| Crystal | Space group | Case | Method | Remark | Result |
|---|---|---|---|---|---|
| orthorhombic yttrium niobium nitride Y₃NbN₄ | No. 65 | - | DFT-PBEsol | - | atomic volume 13 Å^3/atom |
| cubic intermetallic MgHfIrAl | No. 216 | - | SCAN | - | electron effective mass m* 1.15 m_0 |
| orthorhombic scandium titanium nitride Sc₂TiN₂ | No. 71 | - | DFT (r2SCAN) | - | mass per unit volume 4.250 g/cm3; average nearest-neighbor distance 2.148 Å; lattice parameter a 3.090 Å; lattice parameter b 4.508 Å; length of lattice vector c 9.302 Å; average distance from the Ti site to its 4 nearest neighbors 2.137 Å |
| tetragonal KSr₂NSe | No. 123 | - | hybrid DFT (HSE06) | - | calculated band-gap energy 0.0 eV |
| Sn4S3Se3Te2 | P3m1 | - | rVV10 | - | incompressibility 34 GPa |
| trigonal Re₂MoS₅Te | No. 156 | - | HSE06+D3(BJ) | - | calculated band-gap energy 0.0 eV |
| MgCdZn2O4 | R3m | - | PET-MAD-S 1.6 (machine-learned potential) | without LO-TO splitting | ω_max(Γ) 620 1/cm |
| tetragonal In₂GaAsBi₂ | No. 119 | - | hybrid DFT (HSE06) | - | D(E) averaged from about 0.2 eV below to about 0.2 eV above EF 0.025 states/eV per atom |
| cubic intermetallic ZrRuFePb | No. 216 | - | DFT-PBEsol | - | elastic constant C44 88.53 GPa; ν (Hill average) 0.300; isotropic aggregate VP 5.077 km s⁻¹; polycrystalline shear wave velocity 2.712 km s⁻¹; elastic-constant Debye temperature TD 356.6 K |
| monoclinic SrH₂PbO₂BrCl | No. 8 | - | AM05 | - | atomic volume 19 Å^3/atom |
| orthorhombic SiZr₂TiO₈ | No. 35 | - | DFT (r2SCAN) | - | formation energy -3.3 eV/atom |
| monoclinic lanthanum gallium aluminum antimonide LaGa₂AlSb₄ | No. 12 | - | hybrid DFT (HSE06) | - | D(E) averaged from about 0.2 eV below to about 0.2 eV above EF 0.337 states/eV per atom |
| monoclinic intermetallic Ru₂Co | No. 15 | - | DFT (r2SCAN) | - | mass per unit volume 11.45 g/cm3; average nearest-neighbor distance 2.581 Å; lattice parameter a 7.881 Å; lattice parameter b 4.564 Å; length of lattice vector c 4.991 Å; lattice angle β of the conventional cell 122.4 degrees |
| orthorhombic strontium zinc copper oxide Sr₃ZnCuO₅ | No. 44 | - | vdW-DF2 | - | atomic volume 15 Å^3/atom |
| monoclinic CdCu₂GeTeSe₃ | No. 8 | keeping the MgCu₂GeTeSe₃ lattice | PET-OMat-S+D3(BJ) (machine-learned potential) | without LO-TO splitting | ω_max(Γ) 266 1/cm |
| hexagonal Lu₂Ni₂GeSi | No. 187 | - | DFT-PBEsol | - | D(E) averaged from about 0.2 eV below to about 0.2 eV above EF 0.546 states/eV per atom; arithmetic mean of the Voigt and Reuss shear moduli 64.31 GPa; isotropic Young's modulus in the Voigt–Reuss–Hill (VRH) scheme 163.6 GPa; elastic constant C11 248.4 GPa; elastic constant C12 100.4 GPa; elastic constant C13 86.62 GPa |